First-principles data

At the DFT-LDA level, NiAs-type MgTe in P63/mmc (+1.5% biaxial strain in the (0001) plane) shows an effective mass of electrons of 0.26 m_e.

According to r2SCAN+rVV10, Br6 Pb2 Sr1 in R-3m has an effective mass of electrons of 0.47 m_e.

According to r2SCAN+rVV10, C6H7FO3 in P1 has an effective mass of electrons of 1.78 m_e.

According to DFT (PBEsol), Mg1 Pb1 Te6 Zn4 in P3m1 has an effective mass of electrons of 0.68 m_e.

At the DFT-LDA level, Al1 Ga1 N2 in P-3m1 shows an effective mass of electrons of 0.34 m_e.

According to DFT-LDA, S3 Sr1 in Aea2 (under biaxial strain of +2.4% in the (001) plane, other dimensions fixed) has an effective mass of electrons of 0.65 m_e.

According to MS-PBEl, Ba1 Sr2 Te4 Zn1 in P2/m has an effective mass of electrons of 0.16 m_e.

According to DFT (r2SCAN), As1 Ga5 S3 Sb2 in Pmm2 has an effective mass of electrons of 0.22 m_e.